DFT results

Task: estimate the HISS + transition-state theory with r²SCAN prefactors result for amorphous indium gallium zinc oxide (In:Ga:Zn = 1:3:2 in atomic ratio) with interstitial hydrogen (168-atom sample no. 5) (remark: a learned potential made the glass; the activation energy is too high, to judge by measurements; the highest saddle's energy is only estimated).
Answer: log D (base 10, D in cm²/s) for the +1 charge state at 100 °C -21.6, log D (base 10, D in cm²/s) for the +1 charge state at 200 °C -17.3, log D (base 10, D in cm²/s) for the +1 charge state at 300 °C -14.5 and log D (base 10, D in cm²/s) for the +1 charge state at 400 °C -12.5

Task: estimate the scalar-relativistic Hartree-Fock result for the isolated neutral Ne–Tl diatomic system (lowest electronic state found, spin-unrestricted) (remark: unlike r2SCAN's).
Answer: excess of α over β electrons at an interatomic distance of 0.7 Å 3 and excess of α over β electrons at an interatomic distance of 0.8 Å 3

Task: estimate the r²SCAN ΔSCF on r²SCAN+rVV10 geometries result for a surface O atom (bonded to Si, and to Si of the adsorbate; level with the adsorbate-free surface's top heavy atom) beside the adsorbed product of the step O-SiMe2(NMe2)* + H → O-SiMe2(NMeCH2)* + H2 (earlier: SiMe2(NMe2)2 binds at O-H and loses NMe2 as HNMe2) on OH-terminated α-cristobalite SiO2(101) bearing 4.9 single Si–OH groups per square nanometer (coverage 0.61 per nm²) (remark: its lab check passed, but had no case like this; the product may have lower forms).
Answer: O 1s core-electron binding energy (CEBE) from the adsorbate-free substrate's vacuum level on a scale anchored to one measured line 537.66 eV, oxygen 1s core-electron binding energy shift (ΔCEBE) from the same level in the substrate -0.31 eV, initial-state contribution to the O 1s core-level shift relative to the substrate peak -0.25 eV and final-state (screening) contribution to the O 1s binding energy shift from the substrate line -0.06 eV

Q: What does r²SCAN+rVV10 give for Au/Co(0001) (single adatom) (remark: this method missed its lab check on barriers)?
A: The Ea for hopping along the fast-diffusion direction is 0.093 eV.

Q: What does r²SCAN with HSE06 band edges + a hydrogenic model with r²SCAN's band mass give for La_Zn in zinc orthostannate (#91) (on the 4c site with 4 O neighbours at a mean 1.99 Å) (remark: less sure for a partly filled d or f shell; the host's gap may be too narrow; this method missed its lab check)?
A: The trap level Et − Ev (1+/0) is 3.24 eV and the trap depth Ec − Et (1+/0) is 0.03 eV.

Task: estimate the HSE06 on r²SCAN geometries result for a Zn atom (bonded to 4 O; 3.51 Å from the defect) at interstitial H (charge -1; as H on metal; nearest metals Zn at 1.6 Å, Zn at 2.6 Å, Ga at 2.7 Å, Zn at 3.1 Å and In at 3.1 Å) in amorphous InGaZnO4 of low density (5.24 g/cm³) (remark: such values missed their lab check; a learned potential made the glass; usually not the lowest form at this charge).
Answer: ⁶⁷Zn NMR quadrupolar coupling parameter C_Q 25.9 MHz

Task: estimate the CCSD(T)//ωB97X-D3(BJ) result for the gas-phase dissociative electron attachment e⁻ + SiMe2(NCO) → SiMe(NCO)⁻ + CH3 (remark: not checked against measurements).
Answer: Eth (thermochemical, 0 K) 1.48 eV

Q: What does RPBE ΔSCF on r²SCAN+rVV10 geometries give for an Al atom (bonded to 2 Cl and C, and to 3 Rh of the surface) of intact adsorbed AlMeCl2 on bare Rh(111) surface (coverage 1.01 per nm²) (remark: its lab check passed, but had no case like this; its calibration, in a metal, may not carry over)?
A: The EB(Al 2p3/2) (EF = 0, calibrated to one experimental line) is 73.39 eV.

Q: What does transition-state theory on ωB97M-V//PBE0-D3(BJ) give for the gas-phase reaction SnH3(NiPr2) → SnH4 + iPrN=CMe2 (remark: not checked against measurements)?
A: The log10 k_uni (s⁻¹) in the high-pressure limit at 200 °C is -13.5, the log10 k_uni (s⁻¹) in the high-pressure limit at 300 °C is -8.8 and the log10 k_uni (s⁻¹) in the high-pressure limit at 400 °C is -5.4.

Q: What does optB86b-vdW on r²SCAN geometries give for Mo_W in tungsten disilicide (#139) (rich limits set by the pure elements or spontaneous vacancies, ignoring other compounds) (remark: not checked against measurements; may not be converged with the cell's size)?
A: The dissolution energy of Mo from bulk Mo (W-rich) is -0.47 eV and the dissolution energy of Mo from bulk Mo (Si-rich) is -1.39 eV.

Q: What does ωB97M-V//ωB97X-D3(BJ) give for the ZrF + H⁻ channel of DEA to gaseous ZrHF (remark: not checked against measurements; a ground state's spin is unsure)?
A: The Eth (thermochemical, 0 K) is 2.18 eV.

Q: What does r2SCAN meta-GGA give for bulk SiGe (F-43m) in which 1.56% of the germanium sites are occupied by bismuth (impurity density 3.7×10²⁰ cm⁻³) (ordered alloy, periodic array of neutral dopants, at the undoped r2SCAN lattice) (remark: not checked against measurements)?
A: The SOC-induced change in EF − E_CBM (undoped host, rigid-band approximation, same electron concentration) is 0.000 eV.

Task: estimate the RPBE//r²SCAN+rVV10 result for the reaction Zr(py)2* + 4 F* → Zr vacancy + ZrF4(py)2(g) (py = pyridine) at a top Zr atom (originally bonded to 6 F) on β-ZrF4(-111) (1.80 nm² cell) (remark: not checked against measurements; a state may be metastable).
Answer: desorption energy (E_des) of the etch product -0.48 eV

Task: estimate the rev-vdW-DF2 result for the reaction CHNC(CH3)NC* + O* → CNC(CH3)NC* + OH* on Ru(0001) (remark: this method missed its lab check).
Answer: ETS − EIS, with the reactants adsorbed separately as the initial state 1.65 eV

Task: estimate the r²SCAN + one-dimensional multiphonon theory with HSE06 coupling result for S on N's site in beta-Si3N4 (P63/m) (on the N site with 3 Si neighbours at a mean 1.74 Å, net spin 0 μB at charge -1 and 1 μB at charge -2, in a metastable form at charge -1) (remark: it has rearranged away from the named sites; one charge is never the lowest (negative U); from an extrapolated curve; such values missed their lab check badly, and real capture can be far faster).
Answer: direct NMP electron capture cross section, 300 K, charge state -1 2.9e-17 cm²

Q: What does r2SCAN meta-GGA give for an O atom (bonded to 1 In and 2 Ga; 2.87 Å from the defect) at interstitial H (charge -1; as H on metal; nearest metals In at 1.8 Å, In at 2.0 Å, Ga at 2.4 Å, In at 2.9 Å and In at 3.5 Å) in In-Ga-O in the amorphous phase (In:Ga at. ratio 3:1) (remark: such values missed their lab check; a learned potential made the glass; usually not the lowest form at this charge; includes a lasting rearrangement of the glass)?
A: The ¹⁷O quadrupolar coupling constant C_Q is 4.37 MHz and the asymmetry parameter η of the electric field gradient tensor is 0.66.

Task: estimate the DD-r²SCAN result for interstitial H next to interstitial N in monoclinic HfO2 (P21/c) (net spin 0 μB at charge +2 and 1 μB at charge +1, in a metastable form at charge +2) (remark: a lower electronic state was found; one charge is never the lowest (negative U); such values missed their lab check).
Answer: Franck–Condon shift dFC in charge state +2, from the geometry of charge state +1 2.28 eV

Q: What does LAK on r²SCAN geometries give for a Zn atom (neighbours O at 1.94, 1.95 and 1.97 Å; H at 1.78 Å; nearest metal Zn at 2.97 Å; 1.78 Å from the defect) at an O vacancy holding two H (charge 0; as two H on metals; the missing O was bonded to 2 In and 2 Zn; nearest metals In at 2.1 Å, Zn at 2.2 Å, Zn at 2.3 Å, In at 2.3 Å and Zn at 3.3 Å) in In-Zn-O in the amorphous phase (In:Zn at. ratio 2:1) (remark: such values missed their lab check; a learned potential made the glass)?
A: The ⁶⁷Zn NMR quadrupolar coupling parameter C_Q is 29.5 MHz and the asymmetry parameter η of the electric field gradient tensor is 0.55.

Task: estimate the CCSD(T)//PBE0-D3(BJ) result for the gas-phase reaction CoCl2 + H2 → CoHCl + HCl (remark: not checked against measurements; the saddle lies below the separated products; the program warned about an electronic state; oxidative addition wasn't searched).
Answer: enthalpy of activation at 298 K (one step, relative to separated reactants) 132.5 kJ mol⁻¹

Q: What does ωB97M-V//PBE0-D3(BJ) give for the gas-phase reaction PH2(tBu) + NH3 → PH(tBu)(NH2) + H2 (remark: not checked against measurements)?
A: The reaction enthalpy at 298 K is 18.6 kJ mol⁻¹, the Gibbs free energy of reaction at 298 K and 1 bar is 27 kJ mol⁻¹, the Gibbs free energy of reaction at 500 K and 1 bar is 33 kJ mol⁻¹ and the Gibbs free energy of reaction at 700 K and 1 bar is 37 kJ mol⁻¹.

Task: estimate the ωB97M-V//ωB97X-D3(BJ) result for the gas-phase dissociation Se(OH)(OiPr)⁻ → Se(OiPr) + OH⁻ (remark: not checked against measurements).
Answer: ΔE of dissociation at 0 K 1.85 eV

Task: estimate the r²SCAN+rVV10//rev-vdW-DF2 result for CH2OH adsorbed on Si-terminated CoSi2(111) (remark: the same calculation in rev-vdW-DF2 missed its lab check).
Answer: formation energy relative to CH4(g), H2O(g) and H2(g) 1.16 eV

Q: What does r2SCAN meta-GGA give for Ta (Im-3m) (in tension along [210], other stresses relaxed)?
A: The smallest Christoffel matrix eigenvalue ρv² over all directions at 17.5% tensile strain is -1.2 GPa.

Q: What does HSE06 hybrid DFT give for In_Zr in ordered Hf0.5Zr0.5O2 (#65) (remark: a lower state may be missing; a charge may not be stable; not checked against measurements)?
A: The PL band width W(300 K) for electron capture by the 0 state is 0.74 eV.